Simulation summary

Within r2SCAN, helium at an interstitial site in orthorhombic Pa3AsN4 (Cmcm) is found to have a binding energy for single-He insertion of -0.94 eV, a relaxation volume Ω_rel of an interstitial helium atom of 3.0 Å³ and a change in total cell magnetisation on addition of one helium atom of 0.00 μB.
the (01-11) trigonal Li12Ni9Al26Si surface (P-3m1) (spin polarization neglected) was studied in r2SCAN+rVV10, where its surface energy σ equals 1.23 J/m^2.
TlAgZn14S16 (Cm) was studied in r2SCANh, where its atomic volume equals 20.3 Å³ per atom.
cubic BaCuSi (P2_13) was studied in r2SCAN, where its bulk modulus equals 55 GPa.